Calculated properties

rhombohedral ScIn2GaN4 in R3m, In-site Mg (site 2 of 2), 1 out of 8 by PET-OMAD-S (machine-learned potential) -> substitution energy -1.66 eV
monoclinic silver antimonate in C2/m, Sb-site As, 1 out of 6 by DFT-LDA (remark: doubtful: it includes the strain energy of another functional's geometry) -> substitution energy 0.13 eV
β-gallium(II) sulfide, S-site Bi, 1 out of 16 by HSE06+D3(BJ) (remark: doubtful: it includes the strain energy of another functional's geometry) -> substitution energy 3.32 eV
tetragonal Cu2ZnO4 in I4_1/amd, Zn-site Cd, 1 out of 4 by SevenNet-0 (machine-learned potential) (remark: not the ground state) -> substitution energy 0.88 eV